First-principles data

A sheet of W2SSe3 (under an in-plane biaxial strain of +0.5%) was studied in SCAN, where its strain-induced change in total energy equals 0.767 meV/atom and its mean normal membrane stress (tension positive) equals 0.855 N/m. Within rSCAN, orthorhombic KNbO3 [Amm2] (shear strain of +2.25% between the [100] and [010] directions) is found to have a strain-induced change in total energy of 1.839 meV/atom and a τ_shear of 2.142 GPa. Within DFT-PBEsol, Rb2CsScF6 [I4/m] (+1.2% biaxial strain in the (110) plane) is found to have a strain-induced change in total energy of 0.821 meV/atom and a mean in-plane normal stress in the tension-positive convention of 0.756 GPa. MnFeNi2 [P4/mmm] (-3% biaxial strain in the (001) plane) was studied in MEAM (force field), where its strain-induced change in total energy equals 14.98 meV/atom and its mean in-plane normal stress in the tension-positive convention equals -7.083 GPa. Within DFT-PBEsol, triclinic SiO2 [P1] ((001) biaxial strain, ε_∥ = +2%, ε_⊥ = 0) is found to have a strain-induced change in total energy of 5.181 meV/atom and a mean in-plane normal stress in the tension-positive convention of 2.739 GPa. Within PET-OMAD-S+D3(BJ) (machine-learned potential), Mg7ZnO8 [Cmmm] (-0.75% uniaxial strain along [100]) is found to have a strain-induced change in total energy of 0.519 meV/atom and a σ_uniaxial (tensile > 0) of -2.440 GPa. Within MACE-MPA-0 (machine-learned potential), rhombohedral Rb2TeCl3Br3 [R3m] (ε_[11-20] = +4.5%, uniaxial) is found to have a strain-induced change in total energy of 1.885 meV/atom and a σ_uniaxial (tensile > 0) of 0.370 GPa. Within PBE+D4, w-BN [P63mc] (+1.2% biaxial strain in the (0001) plane) is found to have a strain-induced change in total energy of 5.343 meV/atom and a mean in-plane normal stress in the tension-positive convention of 12.30 GPa. Within DFT-PBEsol, rhombohedral LaY3O6 [R3] (-0.5% equibiaxial strain in (0001)) is found to have a strain-induced change in total energy of 0.753 meV/atom and a mean in-plane normal stress in the tension-positive convention of -1.462 GPa. Within DFT-PBE, orthorhombic YSc4N5 [Immm] ((001) biaxial strain, ε_∥ = +3%, ε_⊥ = 0) is found to have a strain-induced change in total energy of 29.17 meV/atom and a mean in-plane normal stress in the tension-positive convention of 12.41 GPa. rhombohedral Cd2Zn3O5 [R3m] (-1.5% equibiaxial strain in (10-10)) was studied in DFT-PBE, where its strain-induced change in total energy equals 3.147 meV/atom and its mean in-plane normal stress in the tension-positive convention equals -2.262 GPa. rhombohedral CdZn6Se3Te4 [R3m] (+2% equibiaxial strain in (0001)) was studied in DFT-r2SCAN, where its strain-induced change in total energy equals 6.515 meV/atom and its mean in-plane normal stress in the tension-positive convention equals 1.956 GPa.